Simulation summary

crystal & space group & system & theory & result \\
\hline
cubic ordered In$_{0.25}$Ga$_{0.75}$Sb & #215 & - & PET-MAD-S 1.6 (machine-learned potential) & shear modulus (Hill average) 25.72 GPa; Young's modulus (Hill average) 64.95 GPa; highest zone-centre vibration of the computed cell 209.9 cm⁻¹; energy of mixing from InSb and GaSb in the F-43m structure 16.86 meV/atom; Poisson's ratio (Hill average) 0.263; Vickers hardness (empirical estimate) 3.884 GPa \\
HfTe2 & P-3m1 & sheet, 4 layers & PBE+D3(BJ) & work function 4.75 eV \\